crystal & space group & system & functional & quadrupole coupling constant C$_Q$(²⁷Al) [MHz] & quadrupolar asymmetry parameter η$_Q$ & Voronoi spin population of the atom [electrons] & atomic s spin population ρ$_s$ (PAW sphere) [electrons] & N$_p$↑ − N$_p$↓ in the atom's PAW sphere [electrons] & N$_d$↑ − N$_d$↓ in the atom's PAW sphere [electrons] \\
\hline
wurtzite AlN & - & complex formed by a zinc-for-aluminum substitution and a hafnium-for-aluminum substitution ($\mathrm{Zn_{Al}}$–$\mathrm{Hf_{Al}}$), charge +1, spin 1/2, about Cs symmetry, nucleus: Al with 4 N at 1.89 to 1.90 Å, 2.89 Å from the atom with the most spin & HSE06 hybrid DFT & 1.41 & 0.17 & -0.003 & 0.001 & -0.001 & -0.001 \\
α-Al2O3 & R-3c & interstitial Ni, charge +1, spin 1/2, about Ci symmetry, nucleus: Al with 6 O at 1.84 to 2.01 Å and 1 Ni at 2.18 Å, 2.18 Å from the atom with the most spin, mean of 2 alike & HSE06 hybrid DFT & -4.62 & 0.02 & -0.006 & -0.002 & -0.002 & -0.001 \\